Simulation summary

r2SCAN+rVV10 predicts that Rh2Sn3S3 (space group R-3) has an atomic volume of 21 Å^3/atom.
DFT (r2SCAN) predicts that Sc₄Co₃Al₁₆ (space group P4/mmm) has a ΔHf of -0.5 eV per atom.
r2SCAN+rVV10, from the optical spectrum predicts that CrB-type ZrAl (space group Cmcm) has an intraband plasma frequency of 4.48 eV.
DFT (r2SCAN) predicts that Ag₃O(21̄1̄1) surface (space group P3̄1m) has a surface energy per unit area of 0.9 J/m^2.
r2SCAN+rVV10 predicts that alpha-ZrPt(111) surface has a workfunction of 4.0 eV.
Boltzmann equation in PET-MAD, on a structure that the potential relaxed and DFT didn't gives Mg₂InSbN₄ (space group Pmn2₁) (temperature: 300) a MLIP-BTE fraction of phonon thermal conductivity arising from intermode tunneling at room temperature of 0.25 %, a τ_4ph⁻¹/τ_tot⁻¹ for heat-carrying phonons at room temperature (machine-learned potential, Boltzmann equation) of 3.7 %, a phonon mean-free-path at a normalised accumulated thermal conductivity of 0.5 at room temperature (Peierls–Boltzmann equation, ML interatomic potential) of 324.5 nm, an aa component of the lattice thermal conductivity tensor at room temperature (phonon Boltzmann equation, ML interatomic potential) of 59.54 W/m·K, a κph,b (300 K, MLIP + BTE) of 37.34 W/m·K and a c-axis lattice thermal conductivity at room temperature from the Boltzmann transport equation with a machine-learned potential of 47.68 W/m·K.
HSE06, on the structure from r2SCAN+U predicts that FeVSbO₆ (space group P4₂nm) has an optical permittivity ε_opt of 5.46.
DFT (r2SCAN) predicts that Fe₈Al(211) surface (space group I4/mmm) has a workfunction of 4.2 eV.
DFT (r2SCAN) predicts that MgSc2S3 (space group Immm) (spin-orbit: if heavy) has a line resistivity at 8 nm linewidth and 300 K (square cross-section, r2SCAN with any spin-orbit coupling correction) of 34.5 μΩ cm.
anisotropic Eliashberg theory in r2SCAN gives ordered Hf₀.₂Zr₀.₈N (space group I4/m) a Tc (anisotropic Eliashberg, r2SCAN) of 13.6 K.
r2SCAN+rVV10 predicts that AlGeSe₃ (space group P3̄1m) has a κL along a at room temperature (BTE, r2SCAN) of 8.77 W/m·K, a lattice thermal conductivity along the b axis at room temperature (BTE, r2SCAN) of 8.77 W/m·K, a c-axis lattice thermal conductivity at room temperature from the Boltzmann transport equation with r2SCAN of 1.60 W/m·K, a phonon mean free path at 50% cumulative lattice thermal conductivity at room temperature (BTE, r2SCAN) of 73.8 nm, a r2SCAN-BTE orientationally averaged lattice thermal conductivity at room temperature in the isotopically pure limit of 6.48 W/m·K and a Γ_4ph/Γ_total of heat-carrying phonons at room temperature (r2SCAN, BTE) of 3.0 %.
hybrid DFT (HSE06) gives Na₈BeAl₄Si₇O₂₄Cl₂ (space group P4̄) (temperature: 300) a lattice thermal conductivity along the c axis at room temperature (BTE, HSE06) of 3.83 W/m·K.